{"compound": "C2H6Hg2O6Se2", "space_group": "C2/c", "system": "at a pressure of 6 GPa", "method": "DFT-LDA", "computed lowest direct bandgap [eV]": 2.129}
{"compound": "Sn3GeTe4", "space_group": "P2/c", "system": "-3% [001] uniaxial strain", "method": "r²SCAN", "cell length a [Å]": 7.810, "lattice parameter b [Å]": 9.019, "c [Å]": 7.452, "ρ [g/cm^3]": 6.310, "⟨d_NN⟩ [Å]": 2.993, "minimum first-shell coordination distance d_min of Sn [Å]": 3.056}
{"compound": "Mg2Pb5S5Se2", "space_group": "R3m", "method": "HSE", "remark": "doubtful: it includes the strain energy of another functional's geometry", "ΔE_f [eV/atom]": -0.79}
{"compound": "PdPt2Si4", "space_group": "R-3m", "system": "-0.8% biaxial strain in the (0001) plane", "method": "r²SCAN", "volume per atom [Å³/atom]": 15.7}
{"compound": "C14 TiCr2", "space_group": "P6_3/mmc", "system": "ε_biax = -3% in the (0001) plane, all other strains zero", "method": "PBEsol+DMFT", "long-time d-shell moment in the paramagnet (maximum over sites) [Bohr magnetons]": 0.149, "maximum short-time (τ = 0) d-shell moment [Bohr magnetons]": 1.960, "m*/m_band": 1.213}
{"compound": "SrYMg4Co2", "space_group": "Amm2", "method": "r²SCAN", "remark": "doubtful: a missing or small moment may come from starting with too little spin, or none", "ρ [g/cm^3]": 3.724, "⟨d_NN⟩ [Å]": 2.740, "cell length a [Å]": 8.276, "lattice parameter b [Å]": 4.064, "c [Å]": 10.38, "average of the 9 shortest interatomic distances from the Co site [Å]": 2.807}
{"compound": "Cd6S2Se3Te", "space_group": "Pm", "system": "+1.6% [001] uniaxial strain", "method": "HSE06@PBE", "computed VBM–CBM gap [eV]": 1.01}
{"compound": "LiCdCl3", "space_group": "Cmc2_1", "method": "r2SCAN+D3(BJ)", "CBM effective mass [m_0]": 0.48}
{"compound": "Au2CuZn", "space_group": "P4/mmm", "method": "GAM", "volume per atom [Å³/atom]": 16.2}
{"compound": "GeSi5", "space_group": "P-3m1", "system": "-1% uniaxial strain along [0001]", "method": "GGA-PBEsol", "lowest Γ-point phonon frequency excluding acoustic modes (imaginary reported as negative) [cm-1]": 53.78}
{"compound": "Be2SnPbBi4", "space_group": "I-4", "method": "optPBE-vdW", "ΔE_f [eV/atom]": 0.21}
{"compound": "Co2Pt3Ni2", "space_group": "I4mm", "system": "ε = +2.4% along [110], all other strain components zero", "method": "SOGGA", "electronic DOS in a window of about ±0.2 eV centered on the Fermi energy [states/eV per atom]": 1.216, "spin polarization P close to the Fermi level [%]": -63.76, "maximum local spin moment [Bohr magnetons]": 1.982}